Computed values

VSe2 (P-3m1, trigonal), Sb substituting for Se, 1-in-16 doping, with +1.5% equibiaxial strain parallel to (0001) | PBE+D3(BJ) | substitution energy 1.08 eV
Ag6SnSb (Pmm2, orthorhombic), Al substituting for Sn, 1 out of 4 | MACE-MPA-0 (machine-learned potential) | substitution energy 0.04 eV
Pd2Si (P31m, trigonal), Bi substituting for Si (site 2 of 2), 1 out of 9 | DFT (PBEsol) (remark: doubtful) | substitution energy 3.22 eV
TaPtS3Se (P3m1, trigonal), Cl substituting for S (site 2 of 3), 1 out of 12 | PBE+D3(BJ) | substitution energy 0.76 eV
GaP, Se substituting for P, 1 out of 16 | DFT (PBEsol) | substitution energy 0.85 eV
GaN, Mn substituting for Ga, 1 out of 18 | MACE-MPA-0 (machine-learned potential) | substitution energy 1.36 eV
Hf3N4 (I4_1/amd, tetragonal), In substituting for Hf (4-fold site), 1 out of 12 | LAK (remark: doubtful: it includes the strain energy of another functional's geometry) | substitution energy 5.39 eV
HfZrTi2N4 (I-4m2, tetragonal), Bi substituting for Ti (site 2 of 2), 1 out of 8 | DFT-LDA (remark: doubtful: it includes the strain energy of another functional's geometry) | substitution energy 8.07 eV
RbAgF3 (I4/mcm, tetragonal), K substituting for Rb, 1 out of 6 | PET-OMat-S (machine-learned potential) | substitution energy 0.06 eV
IrPdGe (P31m, trigonal), Si substituting for Ge (next to 3 Ir and 6 Pd), 1 out of 9 | DFT (PBE) | substitution energy -0.81 eV
W2Mo2Se3Te5 (Pm), As substituting for Te (site 3 of 5), 1 in 10 | PBE+D3(BJ) | substitution energy 0.44 eV
3R-Ta2CS2, P substituting for S, 1 out of 14 | PBE+D3(BJ) | substitution energy 1.68 eV
Cd4S2SeTe (P3m1, trigonal), Ga substituting for Cd (next to 1 S and 3 Se), 1 out of 16 | DFT (PBEsol) | substitution energy 0.62 eV
Ba5Si3 (P4/ncc, tetragonal), As substituting for Si (next to 1 Si), 1 out of 12 | MACE-MPA-0 (machine-learned potential) | substitution energy -1.32 eV
ordered In0.5Ga0.5S (Pmn2_1, orthorhombic), P substituting for S (next to 2 Ga and 1 In), 1 out of 16 | r2SCAN meta-GGA (remark: doubtful: it relaxed to a cell whose proportions differ from the given one's by over 8%) | substitution energy 2.22 eV
α′-Ag3In (Pm-3m, cubic), Cd substituting for In, 1 out of 8 | PET-OMAD-S (machine-learned potential) | substitution energy -0.06 eV